Calculated properties

- amorphous HfO2 with 6.7 OH per nm², surface Hf atom (bonded to 6 O, and to F of the adsorbate; 3.8 Å below the adsorbate-free surface's top heavy atom) beside intact adsorbed HfF4, coverage 0.84 per nm²: PBEsol ΔSCF on r2SCAN+rVV10 geometries (remark: its lab check passed, but had no case like this; one small patch, and a learned potential made the glass; its calibration, in a metal, may not carry over; less sure for a transition metal in a compound) BE(Hf 4f7/2) relative to E_vac of the surface prior to adsorption (single-line experimental calibration) 20.14 eV